compound, case, functional, remark, result
reaction of adsorbed AlI3 with adsorbed CuCl to form adsorbed AlClI3 and an adsorbed copper atom on Al/Cu-terminated θ-CuAl2(101), -, r2SCAN+rVV10//rev-vdW-DF2, "the same calculation in rev-vdW-DF2 missed its lab check; the path's real top is probably higher; only an estimate, as no saddle converged; further bonds break past the saddle; the top lies below the separated reactants or products", activation barrier from the separately adsorbed reactants 0.60 eV
the reaction Rh(cod)(Cp)* + O* → Rh(cyclo[CH2CH2CHCHCH2CHCHCH])(Cp)* + OH* on Rh(111) precovered with 7.6 O per nm², "1.57 nm² cell, cod: 1,5-cyclooctadiene", optB88-vdW//rev-vdW-DF2, "the same calculation in rev-vdW-DF2 missed its lab check on clean surfaces' barriers; the layer rearranges into a higher form than its reference, and a lower one may exist; the layer has a lower arrangement that the search missed; the search may have missed a lower arrangement of the layer", activation barrier from the separately adsorbed reactants 0.90 eV
reaction NiCp(NO)* + H* → Ni(NO)* + CpH* on Ni-terminated δ-Ni2Si(100) (axes b < a < c) precovered with 7.6 H per nm², A = 1.05 nm², RPBE//rev-vdW-DF2, "the layer rearranges into a higher form than its reference, and a lower one may exist; the surface itself rearranges; the barrier may be too low, as DFT didn't follow the whole path; DFT didn't follow the whole path", activation barrier from the separately adsorbed reactants 1.02 eV
reaction Zr(CH3O)(MeCp)2(CH3)* + H* → Zr(CH3O)(MeCp)(CH3)* + MeCpH* on Al-terminated D023-ZrAl3(110), MeCpH: 1-methylcyclopentadiene, rev-vdW-DF2, "this method missed its lab check; the path may rise further; only an estimate, as no saddle converged", activation barrier from the separately adsorbed reactants 1.56 eV
reaction Mo(CH2CHCH2)Cp(CO)2* + H* → MoCp(CO)2* + CH3CHCH2* on Mo(321), -, RPBE//rev-vdW-DF2, "an adsorbate's ring lies on the surface, and has nearly left its metal; the saddle is only one stage's, and another may be higher; the barrier may be far too high, as the path may not begin at the reactant's lowest pose; DFT didn't follow the whole path", activation barrier from the separately adsorbed reactants 0.94 eV
reaction CoCl2* + Si* → CoCl* + SiCl* on Co/Si-terminated CoSi2(110), -, rev-vdW-DF2, "this method missed its lab check; the saddle is only one stage's, and another may be higher; DFT didn't follow the whole path", activation barrier from the separately adsorbed reactants 0.44 eV
reaction Ir(hfac)(CO)2* + O* → Ir(CF3C(O)CC(CF3)O)(CO)2* + OH* on Ir(100), hfac: hexafluoroacetylacetonate, optB88-vdW//rev-vdW-DF2, the same calculation in rev-vdW-DF2 missed its lab check, activation barrier from the separately adsorbed reactants 1.15 eV
surface reaction Al(CH3CH(CH2)CH3)3F(ads) + RuF4(ads) → Al(CH3CH(CH2)CH3)2F(ads) + Ru(CH3CH(CH2)CH3)F4(ads) on RuAl(110) with Al/Ru termination, -, optB88-vdW//rev-vdW-DF2, "the same calculation in rev-vdW-DF2 missed its lab check; the barrier may be too low, as DFT didn't follow the whole path", activation barrier from the separately adsorbed reactants 0.90 eV
Ti(CH3)Cl3 + AlH2 → Ti(CH3)Cl2 + AlH2Cl reaction with all species adsorbed on Al-terminated Al3Ti(110), -, optB88-vdW//rev-vdW-DF2, the same calculation in rev-vdW-DF2 missed its lab check, activation barrier from the separately adsorbed reactants 0.36 eV
reaction TiI4* + Al* → TiI3* + AlI* on Al-terminated γ-TiAl(110) precovered with 17.5 Al per nm², A = 1.37 nm², rev-vdW-DF2, this method missed its lab check on clean surfaces' barriers; an adsorbed state may be short-lived; it may split as it lands, activation barrier from the separately adsorbed reactants 0.20 eV
reaction Ru(C2H5)Cp(CO)2* + H* → Ru(C2H5)(CO)2* + CpH* on Ru(10-11), -, RPBE//rev-vdW-DF2, "the saddle is only one stage's, and another may be higher; DFT didn't follow the whole path", activation barrier from the separately adsorbed reactants 0.91 eV
reaction Pt(CH3)2(CO)2* + H* → Pt(CH3)(CO)2* + CH4* on Si-terminated PtSi(011) (axes b < a < c) precovered with 2.5 H per nm², A = 1.58 nm², RPBE//rev-vdW-DF2, it may split as it lands, activation barrier from the separately adsorbed reactants 1.31 eV
the reaction Ta(CH3O)(NH2)* + H* → Ta(NH2)* + CH3OH* on N-terminated ε-TaN(10-11), -, rev-vdW-DF2, "this method missed its lab check; the saddle is only one stage's, and another may be higher; DFT didn't follow the whole path", activation barrier from the separately adsorbed reactants 3.00 eV
reaction Pt(Cp)* + H* → Pt* + CpH* on Pt(111), -, rev-vdW-DF2, "this method missed its lab check; the saddle is only one stage's, and another may be higher; DFT didn't follow the whole path", activation barrier from the separately adsorbed reactants 1.15 eV
surface reaction Ni(tmeda)Cl2(a) + Zn(a) → Ni(tmeda)Cl(a) + ZnCl(a) on a Ni(111) slab, tmeda: tetramethylethylenediamine, r2SCAN+rVV10//rev-vdW-DF2, "the same calculation in rev-vdW-DF2 missed its lab check; only an estimate, as no saddle converged", activation barrier from the separately adsorbed reactants 0.20 eV
the reaction Si3H8* + Br* → SiH3SiH2SiH2* + HBr* on Si-terminated NbSi2(10-12) precovered with 6.5 Br per nm², 1.53 nm² cell, rev-vdW-DF2, "this method missed its lab check on clean surfaces' barriers; the surface itself rearranges; an adsorbed state may be short-lived; the layer rearranges into a higher form than its reference, and a lower one may exist; only an estimate, as no saddle converged", activation barrier from the separately adsorbed reactants 2.14 eV; reverse activation barrier from the separately adsorbed products 1.70 eV
reaction Hf(NH)I* + H* → Hf(NH)* + HI* on the Hf/N-terminated HfN(100) surface, -, RPBE//rev-vdW-DF2, "freeing the products takes more than this barrier; probably too high; only an estimate, as no saddle converged; a reactant or product has no intact minimum", activation barrier from the separately adsorbed reactants 3.22 eV
the reaction SiH4* + F* → SiH3* + HF* on Si-terminated MnP-type RhSi(011) (axes b < a < c) precovered with 10.1 F per nm², 1.58 nm² cell, r2SCAN+rVV10//rev-vdW-DF2, "the same calculation in rev-vdW-DF2 missed its lab check on clean surfaces' barriers; the surface itself rearranges; the layer rearranges into a lower form than its reference; an adsorbed state may be short-lived; it may split as it lands; the layer has a lower arrangement that the search missed; the barrier may be too high, as the path starts above the reactants' lowest state; may include a further rebuilding of the surface", activation barrier from the separately adsorbed reactants 2.42 eV
the reaction MoBr4* + H* → MoBr3* + HBr* on Mo/Si-terminated tetragonal MoSi2(110), -, RPBE//rev-vdW-DF2, "the saddle is only one stage's, and another may be higher; DFT didn't follow the whole path; the saddle is mainly another motion than the bond's breaking", activation barrier from the separately adsorbed reactants 1.86 eV
reaction H2* + I* → HI* + H* on Si-terminated Mo5Si3(110), -, rev-vdW-DF2, this method missed its lab check, activation barrier from the separately adsorbed reactants 1.40 eV
the reaction H2O* + O* → 2 OH* on Si-terminated TaSi2(10-12) precovered with 11.8 O per nm², 1.53 nm² cell, rev-vdW-DF2, "this method missed its lab check on clean surfaces' barriers; the surface itself rearranges; the layer rearranges into a lower form than its reference; the layer has a lower arrangement that the search missed; the barrier may be too low, as DFT didn't follow the whole path", activation barrier from the separately adsorbed reactants 0.49 eV; reverse activation barrier from the separately adsorbed products 2.36 eV
reaction TiCpCl3* + H* → TiCl3* + CpH* on Si/Ti-terminated C54-TiSi2(131) (axes a < b < c), -, optB88-vdW//rev-vdW-DF2, "the same calculation in rev-vdW-DF2 missed its lab check; the saddle is only one stage's, and another may be higher; DFT didn't follow the whole path", activation barrier from the separately adsorbed reactants 1.66 eV
surface reaction Al(CH3)3(ads) + WOF4(ads) → Al(CH3)3F(ads) + WOF3(ads) on W(110), -, optB88-vdW//rev-vdW-DF2, the same calculation in rev-vdW-DF2 missed its lab check; further bonds break past the saddle, activation barrier from the separately adsorbed reactants 0.13 eV
reaction NH3* + I* → NH2* + HI* on the Si/Ti-terminated Ti5Si3(0001) surface, -, optB88-vdW//rev-vdW-DF2, "the same calculation in rev-vdW-DF2 missed its lab check; the program warned about an electronic state; the saddle has no imaginary mode on a rigid slab; the barrier may be too low, as DFT didn't follow the whole path; a much lower path may exist", activation barrier from the separately adsorbed reactants 2.42 eV
reaction Sc(N(CH3)2)3* + H* → Sc(N(CH3)2)2* + HN(CH3)2* on Sc/Si-terminated ScSi(010) (axes c < a < b), -, optB88-vdW//rev-vdW-DF2, "the same calculation in rev-vdW-DF2 missed its lab check; the saddle is only one stage's, and another may be higher; DFT didn't follow the whole path", activation barrier from the separately adsorbed reactants 1.85 eV
the reaction HfF4* + SiI3* → HfF3* + SiFI3* on Si-terminated HfSi(210) (axes b < c < a), -, optB88-vdW//rev-vdW-DF2, "the same calculation in rev-vdW-DF2 missed its lab check; an adsorbate has partly split; close to its periodic image, so may depend on the cell's size; a much lower path may exist; only an estimate, as no saddle converged; further bonds break past the saddle", activation barrier from the separately adsorbed reactants 2.51 eV
the reaction (Cp)* + O* → cyclo[CCHCHCHCH]* + OH* on Cu(111), -, rev-vdW-DF2, this method missed its lab check, activation barrier from the separately adsorbed reactants 1.12 eV
reaction SiH4* + Cl* → SiH3* + HCl* on Ru/Si-terminated CsCl-type RuSi(110) precovered with 7.2 Cl per nm², A = 0.97 nm², r2SCAN+rVV10//rev-vdW-DF2, "the same calculation in rev-vdW-DF2 missed its lab check on clean surfaces' barriers; the surface itself rearranges; the layer rearranges into a higher form than its reference, and a lower one may exist", activation barrier from the separately adsorbed reactants 0.83 eV